First-principles data

Compound & Space group & Method & Phonon-limited resistivity at 300 K along the best direction in r2SCAN [μΩ cm] & Ratio of the highest to the lowest resistivity by direction in r2SCAN & Phonon-limited resistivity at 77 K by Ziman's formula in r2SCAN [μΩ cm] & Rise of the phonon-limited resistivity with temperature at 300 K in r2SCAN [% per K] & Drude lifetime of the electrons at 300 K in r2SCAN [fs] & Plasma energy in r2SCAN [eV] \\
\hline
NaCl-type ThP & - & r2SCAN & 14.00 & 1 & 2.32 & 0.36 & 10.9 & 5.66 \\
ZnNiLiSi & F-43m & r2SCAN & 8.05 & 1 & 1.13 & 0.38 & 12.5 & 6.96 \\
Pd4Mg2Si & P4/mmm & r2SCAN & 7.52 & 1.53 & 1.73 & 0.36 & 18.5 & 5.19 \\
SrPtSb & I41md & r2SCAN & 36.98 & 1.06 & 8.31 & 0.34 & 9.4 & 3.67 \\